Calculated properties

| compound | system | method | remark | result |
|---|---|---|---|---|
| hydroxylated (111) surface of bixbyite-type In$_{2}$O$_{3}$ with a bridging OH coverage of 3.4 nm⁻² | C atom (in C5H7O2; bonded to H and 2 C) of reacted acetylacetone (enol) (split into C5H7O2 (on In) and H (on O)), surface coverage 0.56 nm⁻² | r2SCAN+rVV10 | other products may be lower | carbon–hydrogen bond length 1.08 Å; d_C-C 1.40 Å; vertical distance above the highest heavy atom of the adsorbate-free surface 2.1 Å |
| clean Ge(100)-p(2×2) surface with asymmetric dimers | C atom (bonded to H and 2 C) of intact adsorbed pyrrole, surface coverage 0.78 nm⁻² | r2SCAN+rVV10 | - | carbon–hydrogen bond length 1.08 Å; minimum bond distance r$_{min}$(C–C) 1.36 Å; max. C-C bond distance 1.44 Å; vertical distance above the highest heavy atom of the adsorbate-free surface 2.2 Å |
| dimerized Si(100) (2×1) with a monolayer of F, one on each dimer atom | C atom (in C4H10Al; bonded to 2 H, C and Al; one of 2 alike) of reacted AlEt3 (split into C4H10AlF (with F from the slab, on F) and C2H5 (on Si)), surface coverage 0.85 nm⁻² | r2SCAN+rVV10 | other products may be lower | carbon–hydrogen bond length 1.10 Å; d_C-C 1.54 Å; carbon–aluminum bond length 1.94 Å; vertical distance above the highest heavy atom of the adsorbate-free surface 1.1 Å |
| α-cristobalite SiO$_{2}$(101) with 4.9 Q³ silanols/nm² | C atom (in C6H18ClInSbSi2; bonded to 3 H and Si; one of 6 alike) of the adsorbed product of the step O-InCl2* + Sb(SiMe3)3 → O-InCl(Sb(SiMe3)2)* + SiMe3Cl (earlier: InCl3 monomer binds at O-H and loses Cl as HCl), surface coverage 0.61 nm⁻² | r2SCAN+rVV10 | the product may have lower forms | carbon–hydrogen bond length 1.09 Å; carbon–silicon bond length 1.87 Å; vertical distance above the highest heavy atom of the adsorbate-free surface 5.3 Å |